[ωB97M-V//ωB97X-D3(BJ)] gaseous OsMe, name: methylosmium: Os 6s weight in the hole orbital created by vertical ionization = 63 %, Os 5d weight in the hole orbital created by vertical ionization = 33 %, RMS radius of the orbital vacated by vertical ionization = 1.6 Å